First-principles data

ωB97M-V/SMD//B3LYP-D4 predicts that the aqueous cleavage of the Ge-H bond of Ge(SiH3)2F-H (a cluster model of SiGe) by water (3 further explicit waters, in pure water, associative path) (remark: this method missed its lab check; no saddle was found, so a constrained structure stands in for it) has a Gibbs energy of the first transition state relative to the separated reactants (Ge-O forms, 25 °C) of 23.6 kJ/mol. rev-vdW-DF2 predicts that a CHC adlayer on the Al-terminated γ-TiAl(110) surface (surface cell area 1.37 nm²) (remark: the surface itself rearranges; at best metastable in rev-vdW-DF2) has a work function (11.7 per nm²) of 3.34 eV. DD-PBE0 on HSE06 geometries predicts that a La-for-Hf substitution (LaHf) in monoclinic HfO$_2$ (P2$_1$/c) (charge 0, spin 1/2, about C1 symmetry, nucleus: Hf with 7 O at 2.00 to 2.30 Å, 2.1 Å from the atom with the most spin) has a net spin on the atom (in its Voronoi cell) of -0.012 electrons. rev-vdW-DF2 gives adsorbed WF$_5$ on W(110) (remark: this method missed its lab check) an adsorption energy (negative if bound) of -3.90 eV and a formation energy (against W(s), HF(g) and H2(g)) of -4.70 eV. harmonic transition-state theory on optB88-vdW//rev-vdW-DF2 predicts that the reaction SiCl3CH3* → CH3* + SiCl3* on Ru(0001) (remark: the same calculation in rev-vdW-DF2 missed its lab check on barriers; further bonds break past the saddle) has a log10 of the forward rate constant in s⁻¹ (200 °C) of 6.0, a log10 of the forward rate constant in s⁻¹ (300 °C) of 7.0, a log10 of the forward rate constant in s⁻¹ (400 °C) of 7.7, a log10 of the backward rate constant in s⁻¹ (300 °C, per site at unit coverages) of -3.7 and a log10 of the reaction probability per collision from the gas (300 °C) of -3.3. r2SCAN+rVV10 gives the band of the bend of NH bonded to two Si (3 modes per cell) at the reacting site before the step N-H* + Hf(OMe)4 → N-Hf(OMe)3* + MeOH on β-Si$_3$N$_4$(0001) covered with NH$_2$ (6.0 nm⁻²) and NH (6.0 nm⁻²) (cell area 1.5 nm²) (remark: such values missed their lab check in r2SCAN+rVV10) a harmonic wavenumber of the band's lowest mode of 1208 cm-1, a harmonic wavenumber of the band's highest mode of 1229 cm-1, a harmonic wavenumber (as seen by a field normal to the surface) of 1226 cm-1 and a harmonic wavenumber (as seen by a field parallel to the surface) of 1214 cm-1. ωB97M-V/C-PCM//B3LYP-D4 with no outer waters and a literature proton hydration energy predicts that the formation of [PtCl3(OH)3]²⁻ from [PtCl2(OH)4]²⁻, Cl⁻ and H⁺ in aqueous solution with release of H2O (remark: not checked against measurements, and ωB97M-V/SMD's mean absolute error on binding constants is 8.1 log units) has a log10 of the equilibrium constant at 25 °C of 11.0. scalar-relativistic ωB97M-V gives the Fe + Pd system (two neutral atoms in free space) (head-on impact, CM-frame energies, lowest electronic state obtained) (remark: not checked against measurements) a distance of closest approach (at 1000 eV) of 0.603 Å and a distance of closest approach (at 3000 eV) of 0.4268 Å.